crystal	symmetry	functional	computed E$_{g}$ [eV]
ZnLa$_{2}$	C2/m	r²SCAN	0.0
Fe$_{2}$CsCl$_{8}$	C2/m	HSE06	0.0
KOsCl6	R-3	HSE06	2.1
CuLi$_{3}$Te$_{2}$	Ibam	r²SCAN	2.2
Sc$_{3}$Mn$_{3}$S$_{8}$	C2/m	HSE06	1.0
CePbBr$_{6}$	R$\bar{3}$	HSE06	2.0
Ti$_{7}$MnSr$_{6}$Ba$_{2}$O$_{22}$	Cmm2	HSE06	1.2
CrAuSrTe$_{3}$	P2$_{1}$/m	HSE06	0.2
TlCu2F4	C2/c	r²SCAN	0.0
Sc8RuSn2	Immm	r²SCAN	0.0
monoclinic K₂Pd₂UTe₄	C2/m	HSE06	0.0
C$_{7}$H$_{10}$F$_{6}$O$_{3}$	P2$_{1}$	r2SCAN+rVV10	6.6